Simulation summary

| crystal | system | theory | remark | activation energy of diffusion [eV] |
|---|---|---|---|---|
| one additional Ar atom incorporated in an amorphous Ti₃₅Si₂₂N₄₃ matrix | mean over cells, without zero-point energy | DFT (r2SCAN) | not checked against measurements; a most stable site has a host atom moved to another place, and a lower one may have been missed; leaves out a cell with no converged saddle; for H in metallic glasses such barriers are mostly above the measured ones; a learned potential made the glass | 4.60 |
| an extra N atom in amorphous Ru70Ta30 | mean over cells, without zero-point energy | PBEsol on rescaled r2SCAN geometries | not checked against measurements; the glass itself settled at a site, which makes this unsure; a most stable site has a host atom moved to another place, and a lower one may have been missed; for H in metallic glasses such barriers are mostly above the measured ones; a learned potential made the glass | 1.54 |
| one additional O atom incorporated in an amorphous Ru₈₀P₂₀ matrix | mean over cells, without zero-point energy | PBEsol on rescaled r2SCAN geometries | not checked against measurements; a most stable site has a host atom moved to another place, and a lower one may have been missed; for H in metallic glasses such barriers are mostly above the measured ones; a learned potential made the glass | 1.44 |